DFT results

Task: estimate the a mean-field microkinetic model on rev-vdW-DF2 (worse than guessing on published processes) result for thermal ABC-type ALD of NbSi₂ (A = Nb(CH₃)₃Cl₂, B = Si₂Cl₆, C = H₂) on Si-terminated NbSi₂(101̄2) (doses: 10 Pa for 2 s then 100 Pa for 10 s then 100 Pa for 10 s, with 5 s purges) (remark: this model missed its lab check; the model has no sink for the precursor's carbon, so any that stays limits growth; some by-products' volatility is assumed; saturation is unsure, as dense layers rebuild the surface; no growth of NbSi2, with solid C favoured; that may be false, as this functional puts deposition too far uphill).
Answer: net growth per cycle (GPC) of Nb at 400 °C 0.12 atoms/nm² and net growth per cycle (GPC) of Si at 400 °C 0.19 atoms/nm²